DFT results

DD-RSH-CAM predicts that interstitial Li in Aurivillius-phase SrBi2Ta2O9 (space group Cmc21) has a dNN(Li–O) at q = +1 of 1.76 angstrom.